Simulation summary

HSE06 predicts that F on O's site next to In on Sn's site in rutile SnO2 in P42/mnm (charge +1, spin 1/2, about Cs symmetry, nucleus: Sn with 6 O at 2.00 to 2.17 Å, 2.17 Å from the atom with the most spin) (remark: the isotropic part lacks core polarization) has an a_iso(¹¹⁹Sn) of 109 MHz and a ¹¹⁹Sn dipolar hyperfine coupling T (A∥ = a_iso + 2T) of 4.51 MHz.